hexagonal iron monogermanide, neutral interstitial C (Cᵢ), 36-atom cell | r2SCAN | average DOS within approximately ±0.4 eV of the Fermi level 0.561 states/eV per atom | spin polarization around the Fermi energy -12.40 % | total spin moment per cell 34.8 μ_B | maximum atom-resolved spin moment 2.390 μ_B